First-principles data

AlRuTi in Amm2, +3% strain along [001], no Poisson relaxation by r2SCAN → average nearest-neighbor distance ⟨d<sub>NN</sub>⟩ 2.587 Å, shortest Ti–neighbor distance in the first coordination shell 2.656 Å, first-shell Ti bond distance (max.) 3.199 Å
Cd<sub>5</sub>MgSe<sub>6</sub> in P-62m, in the Ca<sub>5</sub>MgSe<sub>6</sub> lattice by HSE06 → average nearest-neighbor distance ⟨d<sub>NN</sub>⟩ 2.831 Å, mean bond length between the Cd site and its 5 nearest neighbours 2.885 Å
RbH2I in Pmmn by rev-vdW-DF2 (remark: doubtful) → average nearest-neighbor distance ⟨d<sub>NN</sub>⟩ 2.013 Å, c 8.532 Å, mean bond length between the Rb site and its 2 nearest neighbours 3.323 Å
Sn<sub>2</sub>WS<sub>6</sub> in C2/m, in the WV<sub>2</sub>S<sub>6</sub> lattice by r²SCAN+rVV10 → average nearest-neighbor distance ⟨d<sub>NN</sub>⟩ 2.423 Å, mean bond length between the Sn site and its 6 nearest neighbours 2.465 Å
antifluorite K2ReCl6 in Fm-3m, +3% uniaxial strain along [001], other dimensions held by HSE06 (remark: not the ground state) → average nearest-neighbor distance ⟨d<sub>NN</sub>⟩ 2.620 Å, shortest K–neighbor distance in the first coordination shell 3.540 Å, first-shell K bond distance (max.) 3.590 Å
Sc<sub>2</sub>SbS in R-3m, in the Sc<sub>2</sub>BiS lattice by r2SCAN → average nearest-neighbor distance ⟨d<sub>NN</sub>⟩ 2.748 Å, mean bond length between the Sb site and its 6 nearest neighbours 2.919 Å
Sn<sub>6</sub>SSe<sub>4</sub>Te in P3m1, in the Ge<sub>6</sub>SSe<sub>4</sub>Te lattice by r2SCAN → average nearest-neighbor distance ⟨d<sub>NN</sub>⟩ 2.870 Å, average Sn-site bond length (first coordination sphere) 2.878 Å
TiPt4Cu in F-43m, on the lattice of TiCo4Cu by PBEsol → average nearest-neighbor distance ⟨d<sub>NN</sub>⟩ 2.428 Å, mean bond length between the Pt site and its 6 nearest neighbours 2.299 Å